Calculated properties

- Cd2GeAs4 [Pnma], Mn substituting for Cd, 1 in 8: PET-OMat-S (machine-learned potential) substitution energy 0.60 eV